HISS+SOC gives NbMoSn2S8 [No. 25] an electronic DOS in a window of about ±0.4 eV centered on the Fermi energy of 0.252 states/eV per atom.
LDA predicts that the In_{Ba} (q = 0) defect in BaZnIn3 [No. 107] (25-atom cell) has an electronic DOS in a window of about ±0.4 eV centered on the Fermi energy of 0.396 states/eV per atom.
HSEsol gives the Zn_{Ag} defect (6-fold site) in YAg5 [No. 216] (1 in 20) an electronic DOS in a window of about ±0.4 eV centered on the Fermi energy of 0.410 states/eV per atom.
HSE06 predicts that the Ni_{Pd} defect in Y2Pd2In [No. 127] (1 in 12) has an electronic DOS in a window of about ±0.4 eV centered on the Fermi energy of 0.435 states/eV per atom.
r2SCAN+rVV10 predicts that the Al_{Co} defect (site 3 of 3) in Co3Pt2Pd2Ni [No. 115] (1 in 12) has an electronic DOS in a window of about ±0.4 eV centered on the Fermi energy of 0.832 states/eV per atom, a spin polarization P close to the Fermi level of -64.26 %, a net magnetic moment of the simulation cell (spin only) of 31.62 Bohr magnetons and a maximum spin magnetic moment on a single atom of 2.227 Bohr magnetons.
r2SCAN predicts that ZnVO3 [No. 62] has an electronic DOS in a window of about ±0.4 eV centered on the Fermi energy of 0.211 states/eV per atom, a spin polarization P close to the Fermi level of 99.82 % and a maximum spin magnetic moment on a single atom of 0.895 Bohr magnetons.
OFR2 gives the H_{i} (q = 0) defect in Zr3Nb2N5 [No. 12] (30-atom cell) an electronic DOS in a window of about ±0.4 eV centered on the Fermi energy of 0.305 states/eV per atom.
r2SCAN predicts that La3Rh4Ga2 [No. 12] has an electronic DOS in a window of about ±0.4 eV centered on the Fermi energy of 0.587 states/eV per atom.
r2SCAN-L gives the Si_{Al} defect (next to 3 C) in Al8C3N4 [No. 166] (3.12% Si) an electronic DOS in a window of about ±0.4 eV centered on the Fermi energy of 0.046 states/eV per atom.
LDA predicts that Y2AuCuSi2 [P-6m2] has an electronic DOS in a window of about ±0.4 eV centered on the Fermi energy of 0.496 states/eV per atom.
HISS gives Sr4Zn2AlSi5 [No. 187] an electronic DOS in a window of about ±0.4 eV centered on the Fermi energy of 0.289 states/eV per atom.
r2SCAN gives the Tl_{Al} defect in SrNiAl2 [No. 63] (1 in 16) an electronic DOS in a window of about ±0.4 eV centered on the Fermi energy of 0.482 states/eV per atom.
HISS gives La3Pd3Ag3Al5Ga [P1] (middle pair) an electronic DOS in a window of about ±0.4 eV centered on the Fermi energy of 0.501 states/eV per atom.
HSE06 gives MgSc2Hf [No. 166] an electronic DOS in a window of about ±0.4 eV centered on the Fermi energy of 0.861 states/eV per atom.
HISS gives PtPd9Au2 [No. 123] an electronic DOS in a window of about ±0.4 eV centered on the Fermi energy of 0.904 states/eV per atom.
v2-sregTM gives HfCo6Zn5 [No. 65] an electronic DOS in a window of about ±0.4 eV centered on the Fermi energy of 1.004 states/eV per atom.
r2SCAN+D3(BJ)-ATM predicts that Hg substituting for Zn in CaAu2AgZn2 [P-3m1] (1 in 12) has an electronic DOS in a window of about ±0.4 eV centered on the Fermi energy of 0.342 states/eV per atom.
TASK predicts that V3Mo3Si2 [R32] has an electronic DOS in a window of about ±0.4 eV centered on the Fermi energy of 0.434 states/eV per atom.
MS-B86bl gives the H_{i} (q = 0) defect in VCo8 [No. 139] (27-atom cell) (remark: doubtful) an electronic DOS in a window of about ±0.4 eV centered on the Fermi energy of 0.706 states/eV per atom, a spin polarization P close to the Fermi level of -52.89 %, a net magnetic moment of the simulation cell (spin only) of 33.87 Bohr magnetons and a maximum spin magnetic moment on a single atom of 1.656 Bohr magnetons.
PBEsol predicts that BaCoGa6 [No. 123] has an electronic DOS in a window of about ±0.4 eV centered on the Fermi energy of 0.497 states/eV per atom, a polycrystalline shear modulus in the Voigt-Reuss-Hill approximation of 39.25 GPa, an aggregate Young's modulus Y (VRH) of 100.2 GPa, an elastic stiffness coefficient c11 of 129.5 GPa, an elastic stiffness coefficient c12 of 41.68 GPa and an elastic stiffness coefficient c13 of 51.09 GPa.
r2SCAN predicts that Ta4W3 [No. 139] has an electronic DOS in a window of about ±0.4 eV centered on the Fermi energy of 0.812 states/eV per atom.
HSE12s predicts that AlFe26 [Fm-3m] has an electronic DOS in a window of about ±0.4 eV centered on the Fermi energy of 0.476 states/eV per atom, a spin polarization P close to the Fermi level of -70.34 % and a maximum spin magnetic moment on a single atom of 3.311 Bohr magnetons.
SCAN+rVV10 gives Hf2RhAl3 [No. 166] an electronic DOS in a window of about ±0.4 eV centered on the Fermi energy of 0.703 states/eV per atom.
r2SCAN predicts that the Zr_{Ti} defect in TiNbGaAl [No. 47] (1 in 8) has an electronic DOS in a window of about ±0.4 eV centered on the Fermi energy of 0.514 states/eV per atom.
r2SCAN predicts that the Vac_{Ir} (q = 0) defect in VIrCoGa [No. 216] (32-atom cell) has an electronic DOS in a window of about ±0.4 eV centered on the Fermi energy of 0.530 states/eV per atom, a spin polarization P close to the Fermi level of 61.73 %, a net magnetic moment of the simulation cell (spin only) of 13.02 Bohr magnetons and a maximum spin magnetic moment on a single atom of 1.645 Bohr magnetons.
WC gives the Zr_{Ti} defect (next to 6 N) in Ti8Si2C3N3 [No. 164] (12.5% Zr) an electronic DOS in a window of about ±0.4 eV centered on the Fermi energy of 0.319 states/eV per atom.
vdW-DF2 gives PdPt3Ni4Sn8 [No. 107] an electronic DOS in a window of about ±0.4 eV centered on the Fermi energy of 0.484 states/eV per atom.
r2SCAN+rVV10 predicts that RuNi8 [No. 139] has an electronic DOS in a window of about ±0.4 eV centered on the Fermi energy of 0.975 states/eV per atom, a spin polarization P close to the Fermi level of -56.52 % and a maximum spin magnetic moment on a single atom of 1.576 Bohr magnetons.
rev-vdW-DF2 predicts that the In_{Sn} defect in zeta′-Au5Sn (1 in 4) has an electronic DOS in a window of about ±0.4 eV centered on the Fermi energy of 0.289 states/eV per atom.
r2SCAN+rVV10 gives the B_{N} defect in antiperovskite Co3CuN (1 in 8) an electronic DOS in a window of about ±0.4 eV centered on the Fermi energy of 0.526 states/eV per atom, a spin polarization P close to the Fermi level of -51.14 %, a net magnetic moment of the simulation cell (spin only) of 39.45 Bohr magnetons and a maximum spin magnetic moment on a single atom of 1.664 Bohr magnetons.
r2SCAN gives the V_{C} (q = 0) defect (site 1 of 2) in Hf4C3Sb [No. 194] (48-atom cell) an electronic DOS in a window of about ±0.4 eV centered on the Fermi energy of 0.337 states/eV per atom.
r2SCAN predicts that the B_{P} defect in BaPdP [No. 198] (1 in 16) has an electronic DOS in a window of about ±0.4 eV centered on the Fermi energy of 0.407 states/eV per atom.